Simulation summary

orthorhombic ordered Ti0.75Hf0.25C (space group Cmmm, No. 65), -3% biaxial strain in the (001) plane, other dimensions held by GFN1-xTB (tight binding) -> ΔE vs. the undeformed cell 34.96 meV/atom, mean in-plane stress σ_∥ (positive = tensile) -19.59 GPa
hexagonal MnS2 (space group P6_3mc, No. 186), -1.2% biaxial strain in the (0001) plane by r2SCAN+rVV10 (remark: doubtful) -> ΔE vs. the undeformed cell 2.675 meV/atom
La2Pt3Ag3 (space group Amm2), +1.2% biaxial strain in the (001) plane by PET-OMat-S (machine-learned potential) -> ΔE vs. the undeformed cell 2.566 meV/atom, mean in-plane stress σ_∥ (positive = tensile) 1.500 GPa
orthorhombic La2CuO4, +1.5% biaxial strain in the (001) plane by SevenNet-l3i5 (machine-learned potential) -> ΔE vs. the undeformed cell 3.343 meV/atom, mean in-plane stress σ_∥ (positive = tensile) 2.528 GPa
tetragonal CuCr2S4 (space group I4_1/amd, No. 141), +2% biaxial strain in the (001) plane, other dimensions held by SevenNet-0 (machine-learned potential) -> ΔE vs. the undeformed cell 8.998 meV/atom, mean in-plane stress σ_∥ (positive = tensile) 4.054 GPa
hexagonal VSn (space group P6/mmm, No. 191), -1% biaxial strain in the (10-10) plane by SevenNet-l3i5 (machine-learned potential) -> ΔE vs. the undeformed cell 2.183 meV/atom, mean in-plane stress σ_∥ (positive = tensile) -1.765 GPa
rhombohedral Zn2V3MnO8 (space group R-3m, No. 166), +1.5% biaxial strain in the (0001) plane by MACE-MPA-0 (machine-learned potential) -> ΔE vs. the undeformed cell 4.053 meV/atom, mean in-plane stress σ_∥ (positive = tensile) 3.803 GPa
monoclinic FePt5 (space group C2/m, No. 12), -2% biaxial strain in the (100) plane by PET-OMat-S (machine-learned potential) -> ΔE vs. the undeformed cell 8.436 meV/atom, mean in-plane stress σ_∥ (positive = tensile) -3.936 GPa
Te2Se (space group R3m), +1.2% biaxial strain in the (0001) plane by rev-vdW-DF2 -> ΔE vs. the undeformed cell 1.761 meV/atom, mean in-plane stress σ_∥ (positive = tensile) 0.782 GPa
orthorhombic Ag2Al (space group Pmmn, No. 59), -1% biaxial strain in the (001) plane by PET-OMat-S (machine-learned potential) -> ΔE vs. the undeformed cell 1.145 meV/atom, mean in-plane stress σ_∥ (positive = tensile) -1.059 GPa
tetragonal Ba2FeTaO6 (space group P4/mmm, No. 123), -0.8% biaxial strain in the (001) plane by PET-OMat-S (machine-learned potential) (remark: not the ground state) -> ΔE vs. the undeformed cell 1.720 meV/atom, mean in-plane stress σ_∥ (positive = tensile) -2.518 GPa
triclinic Cu2HgSiS2TeSe (space group P1, No. 1), -4.5% biaxial strain in the (001) plane, other dimensions held by r2SCAN -> ΔE vs. the undeformed cell 47.02 meV/atom, mean in-plane stress σ_∥ (positive = tensile) -8.214 GPa
triclinic ordered Hf0.125Ti0.875O2 (space group P1, No. 1), +2% uniaxial strain along [001], other dimensions held by PET-MAD-S 1.6 (machine-learned potential) -> ΔE vs. the undeformed cell 3.690 meV/atom, σ (uniaxial, tension positive) 5.400 GPa
Li2ZnTi3O8 (space group P213), +0.8% biaxial strain in the (001) plane by PET-MAD-S 1.6 (machine-learned potential) -> ΔE vs. the undeformed cell 0.711 meV/atom, mean in-plane stress σ_∥ (positive = tensile) 1.329 GPa
orthorhombic SnPbGe4Si10 (space group Amm2, No. 38), +1.5% biaxial strain in the (010) plane by GFN1-xTB (tight binding) -> ΔE vs. the undeformed cell 4.339 meV/atom, mean in-plane stress σ_∥ (positive = tensile) 1.941 GPa
rhombohedral InGeTe3 (space group R-3, No. 148), -4.5% biaxial strain in the (0001) plane by r2SCAN+D3(BJ) -> ΔE vs. the undeformed cell 43.54 meV/atom, mean in-plane stress σ_∥ (positive = tensile) -5.184 GPa
monoclinic NaMg2AlSeS3 (space group Cm, No. 8), +2% biaxial strain in the (010) plane, other dimensions held by PET-OMat-S (machine-learned potential) -> ΔE vs. the undeformed cell 5.667 meV/atom, mean in-plane stress σ_∥ (positive = tensile) 1.827 GPa
orthorhombic Pd2Pt4Ge3 (space group Amm2, No. 38), -1% uniaxial strain along [010] by PET-OMat-S (machine-learned potential) -> ΔE vs. the undeformed cell 0.381 meV/atom, σ (uniaxial, tension positive) -0.801 GPa
monoclinic In2Ga2BAs5 (space group Cm, No. 8), +2% uniaxial strain along [100] by MACE-MPA-0 (machine-learned potential) -> ΔE vs. the undeformed cell 2.626 meV/atom, σ (uniaxial, tension positive) 1.753 GPa
Ba4PbSeI2 (space group P2/m), -1.5% biaxial strain in the (001) plane by WC -> ΔE vs. the undeformed cell 2.081 meV/atom, mean in-plane stress σ_∥ (positive = tensile) -0.497 GPa
tetragonal Mo2N (space group I4_1/amd, No. 141), +3.6% shear strain between [110] and [001] by MACE-MPA-0 (machine-learned potential) -> ΔE vs. the undeformed cell 2.501 meV/atom, τ 1.856 GPa
orthorhombic La3FeAl2O9 (space group Cmmm, No. 65), -1.6% uniaxial strain along [010] by PET-OMat-S (machine-learned potential) -> ΔE vs. the undeformed cell 2.620 meV/atom, σ (uniaxial, tension positive) -4.775 GPa
tetragonal Pt3AuPd2Cu6 (space group I4mm, No. 107), +3% biaxial strain in the (100) plane by EAM (force field) -> ΔE vs. the undeformed cell 7.807 meV/atom, mean in-plane stress σ_∥ (positive = tensile) 2.874 GPa
Cs2NaScCl6 double perovskite, +2% biaxial strain in the (001) plane by mBEEF -> ΔE vs. the undeformed cell 2.301 meV/atom, mean in-plane stress σ_∥ (positive = tensile) 0.782 GPa
hexagonal MoGe2 (space group P6_222, No. 180), +0.75% biaxial strain in the (0001) plane by HSE06 -> ΔE vs. the undeformed cell 1.773 meV/atom, mean in-plane stress σ_∥ (positive = tensile) 2.507 GPa
InAl3S4 (space group P63mc), +3% biaxial strain in the (0001) plane, other dimensions held by rev-vdW-DF2 (remark: doubtful: two programs disagree under rev-vdW-DF2) -> ΔE vs. the undeformed cell 15.18 meV/atom
NiAs-type AlAs, +2% uniaxial strain along [0001] by GFN1-xTB (tight binding) (remark: doubtful: it relaxed to a cell whose proportions differ from the given one's by over 8%) -> ΔE vs. the undeformed cell 3.221 meV/atom, σ (uniaxial, tension positive) 2.481 GPa
CoB (space group Pnma), +4.5% shear strain between [100] and [010] by PBEsol -> ΔE vs. the undeformed cell 8.542 meV/atom, τ 8.103 GPa
orthorhombic CoFe (space group Cmme, No. 67), +1.12% shear strain between [010] and [100] by MACE-MPA-0 (machine-learned potential) -> ΔE vs. the undeformed cell 0.612 meV/atom, τ 1.512 GPa
orthorhombic K4Au2PBi (space group Amm2, No. 38), +1% uniaxial strain along [100] by r2SCAN -> ΔE vs. the undeformed cell 0.105 meV/atom, σ (uniaxial, tension positive) 0.120 GPa
trigonal Cd2Zn4S5Te (space group P3, No. 143), -1.5% biaxial strain in the (0001) plane by Stillinger-Weber (force field) -> ΔE vs. the undeformed cell 5.137 meV/atom, mean in-plane stress σ_∥ (positive = tensile) -2.474 GPa
orthorhombic PbSi5 (space group Fmm2, No. 42), -2% uniaxial strain along [100] by SevenNet-0 (machine-learned potential) -> ΔE vs. the undeformed cell 2.046 meV/atom, σ (uniaxial, tension positive) -1.284 GPa